MACE-MPA-0+D3(BJ) (machine-learned potential) predicts that trigonal ordered In$_{0.375}$Ga$_{0.5}$Al$_{0.125}$Se (space group P3m1) (uniaxial strain ε = +2% along [1$\bar{1}$00]) has an elastic strain energy of 2.209 meV per atom and a longitudinal stress in uniaxial tension (+) or compression (−) of 1.329 GPa.
PBE+D3 predicts that rhombohedral ordered Al$_{0.5}$Ga$_{1.5}$O$_3$ (space group R3) (biaxial ε$_∥$ = -2%, (0001) plane) has a cell volume per atom of 9 Å³ per atom.
DFT (PBE) predicts that Ni2VSb (space group Fm-3m) has a magnetic moment per atom of 0.4 μB per atom.
DFT (PBE) gives wurtzite AlN (space group P6$_3$mc) (biaxial ε$_∥$ = -0.5%, (0001) plane) a strain perpendicular to the (0001) plane of 0.271 %.
MACE-MPA-0 (machine-learned potential) gives CuAu-ordered GaAlAs2 (space group P-4m2) an energy relative to the R3m ordering of -0.644 meV per atom.
PBE+D3(BJ) predicts that trigonal WCrS$_2$Se$_2$ (space group P3m1) (biaxial ε$_∥$ = -1%, (0001) plane) (remark: without LO-TO splitting) has a highest Γ-point phonon frequency of 470 cm-1.
DFT (PBEsol) predicts that manganese(II) tungstate (space group Cmmm, #65) (spins alternating (001) planes) has a calculated band gap E$_g$ of 0.0 eV.
DFT (PBE) predicts that orthorhombic TiWO$_5$ (space group Amm2) (remark: doubtful: it includes the strain energy of another functional's geometry) has an E$_f$ of -2.5 eV per atom.